{"compound": "K₂PdCl₄", "space_group": "P4/mmm", "lab value": "density = 2.67 g/cm³ (flotation)", "method": "r2SCAN+rVV10", "density [g/cm³]": 2.76, "energy above competing phases [meV/atom]": -47, "cohesive energy [eV/atom]": 3.31}
{"compound": "Tc₂AlSi₂", "space_group": "I4/mmm", "method": "isotropic Eliashberg theory in r2SCAN", "superconducting temperature by isotropic Eliashberg theory in r2SCAN [K]": 6.8}
{"compound": "Li₂Cd₃SiAs₄", "space_group": "P-42m", "method": "DFT-r2SCAN", "density [g/cm³]": 5.06, "energy above competing phases [meV/atom]": 41, "cohesive energy [eV/atom]": 2.65}
{"compound": "CuHgAlS₃", "space_group": "Pmm2", "method": "DFT-HSE06", "formation energy [eV/atom]": -0.69}
{"compound": "CaPb₃Te₄", "space_group": "Pm-3m", "method": "PET-OMAD", "rise of pressure for each kelvin at fixed volume and 300 K by a learned potential [MPa/K]": 2.15}
{"compound": "TaBe₂B₂", "space_group": "I4/mmm", "system": "compare: mixture", "method": "DFT-PBEsol", "band gap in PBEsol [eV]": 0.00}
{"compound": "CsRb₂OBr", "space_group": "P4/mmm", "method": "r2SCAN+rVV10", "formation energy [eV/atom]": -1.47}
{"compound": "TlTcO₄", "space_group": "Pnma", "method": "r2SCAN+rVV10", "formation energy [eV/atom]": -1.47}
{"compound": "Hf₂ZrN", "space_group": "Cmmm", "method": "DFT-r2SCAN", "magnetic moment [μB/atom]": 0.00}
{"compound": "TaSeS", "space_group": "Cm", "method": "DFT-r2SCAN", "magnetic moment [μB/atom]": 0.00}
{"compound": "VSbO₄", "space_group": "Pmn2₁", "method": "DFT-r2SCAN", "calculated least direct gap [eV]": 2.77}
{"compound": "KScS₂", "space_group": "R-3m", "method": "DFT-r2SCAN", "remark": "without LO-TO splitting", "highest zone-center phonon [cm-1]": 335}